DFT results

Q: What does HSE06 hybrid DFT give for neutral nickel on the platinum site (NiPt) (next to 4 Fe, 4 Ni and 4 Pt) in Fe2Pt3Ni3 [F222] (32-atom simulation cell, with respect to the elemental phases) (remark: doubtful: it includes the strain energy of another functional's geometry)?
A: The defect formation energy is 0.4 eV.

Task: estimate the HSE06 hybrid DFT result for neutral boron on the aluminum site (BAl) (site 1 of 5) in Al5BN3As3 [P3m1] (48-atom simulation cell, with respect to the elemental phases) (remark: doubtful: it includes the strain energy of another functional's geometry).
Answer: defect formation energy 4.2 eV